Simulation summary

## IrRh₄Al₅(101) surface in P4/mmm, No. 123, thickness t = 11.7 Å
PBEsol results
work function: 4.0 eV

## PdCuZnAl, thin (110)-oriented layer, thickness ≈ 11 Å, In substituted for the outermost Al
HSE06 results
work function: 4.5 eV